According to binary-encounter-Bethe (BEB) theory on G0W0 levels//ωB97X-D3(BJ), gaseous Ir(PF3)3 (name: tris(trifluorophosphine)iridium) (remark: not checked against measurements) has a Maxwellian electron-impact ionization rate coefficient at Te = 2 eV of 6.3e-16 m³/s, a Maxwellian electron-impact ionization rate coefficient at Te = 3 eV of 4.3e-15 m³/s, a Maxwellian electron-impact ionization rate coefficient at Te = 5 eV of 2.6e-14 m³/s and a Maxwellian electron-impact ionization rate coefficient at Te = 10 eV of 1.4e-13 m³/s. At the rev-vdW-DF2 level, dissociation of adsorbed HN(CH3)2 into N(CH3)2* and H* on Al-terminated NiAl(100) shows a transition-state N–H bond length for the bond being broken of 1.53 Å, a ν‡ (magnitude of the imaginary frequency, fixed slab) of 1202 cm^-1, a Bader charge on the adsorbate in the transition state (net) of -0.93 e and a ZPE(TS) − ZPE(reactant state) of -0.26 eV. According to rev-vdW-DF2, CH2OH* on p-cymene-precovered Ru(0001) (0.6 cymene/nm²) (1.59 nm² cell, cymene: p-cymene) (remark: this method missed its lab check on clean surfaces) has a formation energy relative to CH4(g), H2O(g) and H2(g) of 0.82 eV. At the r2SCAN with semicore states level, an O atom (bonded to 1 In and 2 Zn at 1.87 to 2.11 Å) in amorphous InZnO_x (In/Zn = 1/1) (sample 5, generated by quenching, no defect introduced) (remark: such values missed their lab check; a learned potential made the glass) shows a NQCC C_Q for ¹⁷O of 5.14 MHz. At the harmonic transition-state theory on rev-vdW-DF2 level, the reaction Ni(CH2CHCH2)(Cp)* → Ni(CH2CCH2)(Cp)* + H* on Ni-terminated δ-Ni2Si(100) (axes b < a < c) precovered with 2.9 N(CH3)2 per nm² (simulation cell of 1.05 nm² in the surface plane) (remark: this method missed its lab check on clean surfaces' barriers; the layer rearranges into a higher form than its reference, and a lower one may exist; may be too fast, as any rise to the separated fragments isn't counted) shows a log10 of the reactive uptake coefficient at 300 °C, excluding site blocking by the layer of -3.2. According to rev-vdW-DF2, the band of the antisymmetric C-H stretch of CH3 bonded to N (mixed with the C-H stretch of CH3 bonded to Si and W; 2 modes per cell) at the reacting site after the step SiMe3(NMe2) → SiMe3* + NMe2* on bare W(110) (1.1 nm² cell) (remark: such values missed their lab check in r2SCAN+rVV10; the product may have lower forms) has an intensity-weighted average harmonic wavenumber of 2939 cm^-1. At the r²SCAN level, an O atom (bonded to 2 In and 1 Ga; 2.67 Å from the defect) at an O vacancy with one H 3.6 Å away (charge -1; as H on metal; the missing O was bonded to 3 In and 1 Ga; the metals nearest to the vacant site are Ga at 1.3 Å, In at 1.7 Å, In at 2.6 Å, In at 2.6 Å and In at 3.7 Å) in amorphous InGaO_x (In/Ga = 3/1) (remark: not checked against measurements; a learned potential made the glass; metals trap two of the electrons, and in HSE06 such forms are almost never as stable as charge +1; without the cell's charged background, about 0.2 eV higher per unit of positive charge; with the core hole its sign may differ) shows an initial-state oxygen 1s core-electron binding energy minus its mean value in the film without defects of 0.10 eV and an initial-state O 1s core-level binding energy shift relative to the same atom in the defect-free structure of 0.11 eV. According to PBEsol + non-self-consistent spin-orbit coupling on rescaled r2SCAN geometries, a free-standing (0001) slab, 1.75 nm thick, of hexagonal TaSi2 (No. 180) (at 300 K, for charge transport in the [11-20] direction in a slab of 8 atomic planes) (remark: not checked against measurements) has a ballistic conductance normalised to width of 10.5 G₀/nm, a Sharvin conductance per unit area of 0.466 ×10¹⁵ S/m², a ballistic conductance per area normalized to the bulk value of 1.25 and a conductivity relative to bulk at the same constant relaxation time of 0.883.